Computed values

- Se vacancy with added H near the interface of amorphous HfO2 on monolayer WSe2, 1.6 Å into the monolayer WSe2 from interface 1: r²SCAN+rVV10 (remark: one site in one model; shallow levels aren't counted; the passivant doesn't stay bonded at the defect; its depth differs with its charge) lowest-energy charge state when the Fermi level lies at the monolayer WSe2 valence-band edge 1 e, stable charge state with the Fermi level at the conduction band minimum of monolayer WSe2 -1 e